First-principles data

| crystal | space group | case | theory | result |
|---|---|---|---|---|
| germanium ditelluride (GeTe$_{2}$) | I$\bar{4}$2d | (110)-oriented surface, 16.4 Å film | LDA | surface energy 0.46 J/m2 |
| YMnSiN(100) slab | P4/nmm | 5.4 Å film | r²SCAN | DOS within ~0.2 eV of E$_{F}$ 0.494 states/eV per atom; spin polarization around the Fermi energy -28.64 %; maximum local spin moment 3.249 μ_B |
| CdAl2SnO6 | R3 | In substituting for Cd, 1 in 7 | r²SCAN+D3(BJ)-ATM | computed maximum bandgap in the neighbourhood of the Fermi energy 2.762 eV; computed energy of the lowest unoccupied state relative to the highest occupied state 0.000 eV |
| Ge$_{5}$Si | P2$_{1}$/m | - | PBEsol | polycrystalline shear modulus in the Voigt-Reuss-Hill approximation 51.93 GPa; Young's modulus E in the Hill approximation 125.8 GPa; Poisson's ratio (Voigt–Reuss–Hill average) 0.211; estimated Vickers hardness (empirical correlation) 7.842 GPa; polycrystalline longitudinal sound velocity 5.403 km s⁻¹ |